Calculated properties

At the AM05 level, tetragonal AgAuAl₂ (P4mm) (remark: doubtful: it includes the strain energy of another functional's geometry) shows an energy of mixing from AuAl and AgAl in the P4/nmm structure of 4.839 meV/atom.